CH3C(CH2)NC(CH3)NCCH2 adsorbed on Ni-terminated δ-Ni2Si(100) (axes b < a < c) by rev-vdW-DF2 => nearest surface Ni distance from adsorbate C 1.90 Å, nearest surface Si distance from adsorbate N 1.86 Å, nearest surface Ni distance from adsorbate N 1.95 Å, length of the longest C-C bond within the adsorbed species 1.51 Å, longest carbon-nitrogen bond length in the adsorbate 1.43 Å
CO adsorption complex on clean Ni(111), adsorbed without dissociation, 1.20/nm² by r2SCAN+rVV10 => minimum C-Ni distance between adsorbate C and surface Ni 1.93 Å, maximum adsorption-induced C–O bond length change 0.051 Å
CN_ad on the NiAl(110) facet terminated by both Al and Ni and already bearing O adatoms at an areal density of 10.7 nm⁻², surface cell area 0.94 nm² by rev-vdW-DF2 (remark: the surface itself rearranges) => nearest surface Ni distance from adsorbate C 1.90 Å, nearest surface Al distance from adsorbate C 2.12 Å, nearest surface Al distance from adsorbate N 1.90 Å, C–N bond length in the adsorbate 1.23 Å